Simulation summary

r2SCAN+rVV10 predicts that C15b LaMgNi₄ has a calculated density of 7.54 g/cm³, a ΔE vs. competing phases of -15 meV atom⁻¹, an E_coh of 4.51 eV per atom and an electronic DOS g(EF) of 0.65 per eV per atom.
r2SCAN meta-GGA gives ThNi (Pnma) a calculated density of 11.27 g/cm³, a ΔE vs. competing phases of -8 meV atom⁻¹, an E_coh of 5.68 eV per atom and an electronic DOS g(EF) of 0.79 per eV per atom.
r2SCAN+rVV10 predicts that LuOBr (P4/nmm) has a calculated density of 7.74 g/cm³ and an E_coh of 6.15 eV per atom.
r2SCAN meta-GGA gives Li3Sr3Al2P2 (R3m) a calculated density of 2.76 g/cm³, an E_coh of 3.14 eV per atom and an electronic DOS g(EF) of 0.314 per eV per atom.
r2SCAN meta-GGA predicts that CuNiO₃ (R-3) has a calculated density of 6.19 g/cm³, a ΔE vs. competing phases of 23 meV atom⁻¹, an E_coh of 4.25 eV per atom and an electronic DOS g(EF) of 0.35 per eV per atom.
r2SCAN meta-GGA gives CsPd2Cu2As2 (P63/mmc) a calculated density of 7.15 g/cm³, a ΔE vs. competing phases of 110 meV atom⁻¹, an E_coh of 3.50 eV per atom and an electronic DOS g(EF) of 0.38 per eV per atom.
Experiment gives Pr2O3 (P-3m1) a density of 7.07 g/cm³ (hexagonal, printed as relative density). r2SCAN meta-GGA gives A-type Pr2O3 (P-3m1) a calculated density of 6.85 g/cm³.
r2SCAN meta-GGA gives CuScO₃ (P6₃/mmc) a calculated density of 4.85 g/cm³, a ΔE vs. competing phases of 66 meV atom⁻¹, an E_coh of 5.46 eV per atom and an electronic DOS g(EF) of 0.26 per eV per atom.
r2SCAN+rVV10 predicts that Y₂ThTe₃ (P-6m2) has a calculated density of 7.32 g/cm³, a ΔE vs. competing phases of 33 meV atom⁻¹, an E_coh of 5.22 eV per atom and an electronic DOS g(EF) of 0.82 per eV per atom.
DFT-LDA gives Ti₂Mo₅S₁₃ (R3) a calculated density of 5.00 g/cm³ and an electronic DOS g(EF) of 0.20 per eV per atom.
r2SCAN meta-GGA gives Cs₂Li₃InS₄ (P4₂22) a calculated density of 3.50 g/cm³, a ΔE vs. competing phases of -38 meV atom⁻¹ and an E_coh of 3.44 eV per atom.
r2SCAN meta-GGA predicts that GdRuC (P-6m2) has a calculated density of 9.46 g/cm³, a ΔE vs. competing phases of 284 meV atom⁻¹, an E_coh of 6.05 eV per atom and an electronic DOS g(EF) of 0.72 per eV per atom.
r2SCAN meta-GGA gives ScMg₂ (P4/nmm) a calculated density of 2.23 g/cm³, a ΔE vs. competing phases of 7 meV atom⁻¹, an E_coh of 2.51 eV per atom and an electronic DOS g(EF) of 0.55 per eV per atom.
r2SCAN meta-GGA gives SrGaC3 (P6/mmm) a calculated density of 4.22 g/cm³, a ΔE vs. competing phases of -52 meV atom⁻¹, an E_coh of 5.78 eV per atom and an electronic DOS g(EF) of 0.23 per eV per atom.
r2SCAN meta-GGA predicts that TbNi₂BeB₅ (Imm2) has a calculated density of 6.69 g/cm³ and an electronic DOS g(EF) of 0.346 per eV per atom.
r2SCAN meta-GGA gives TbNi₂P₂ (I4/mmm) a calculated density of 8.05 g/cm³, a ΔE vs. competing phases of -13 meV atom⁻¹ and an electronic DOS g(EF) of 0.31 per eV per atom.
DFT (PBE) predicts that KW2P3 (P63/mmc) has a calculated density of 7.65 g/cm³, a ΔE vs. competing phases of 64 meV atom⁻¹, an E_coh of 5.05 eV per atom and an electronic DOS g(EF) of 0.38 per eV per atom.
r2SCAN+rVV10 predicts that Ra₂CuO₂I (R-3m) has a calculated density of 6.31 g/cm³, a ΔE vs. competing phases of -6 meV atom⁻¹ and an E_coh of 4.49 eV per atom.
r2SCAN+U gives Bi₂MnO₆ (P312) a calculated density of 7.90 g/cm³ and a ΔE vs. competing phases of 42 meV atom⁻¹.
r2SCAN meta-GGA gives delafossite AgLuO2 (R-3m) a calculated density of 8.38 g/cm³, a ΔE vs. competing phases of -4 meV atom⁻¹ and an E_coh of 5.69 eV per atom.
rev-vdW-DF2 predicts that PbSnGe₂S₄ (Pm) has a calculated density of 5.31 g/cm³ and a ΔE vs. competing phases of 38 meV atom⁻¹.
r2SCAN meta-GGA gives Ac₃Au₂Si₂ (Imm2) a calculated density of 9.52 g/cm³, a ΔE vs. competing phases of 47 meV atom⁻¹, an E_coh of 4.61 eV per atom and an electronic DOS g(EF) of 0.71 per eV per atom.
r2SCAN meta-GGA gives CsPb₄LaF₁₂ (C2/m) a calculated density of 6.74 g/cm³, a ΔE vs. competing phases of 20 meV atom⁻¹ and an E_coh of 4.48 eV per atom.
When Na3ScF6 (β, P21/c) is measured, the density is 2.87 g/cm³ (X-ray density, X-ray diffraction). r2SCAN meta-GGA gives Na₃ScF₆ (R3) a calculated density of 2.83 g/cm³ and an E_coh of 4.77 eV per atom.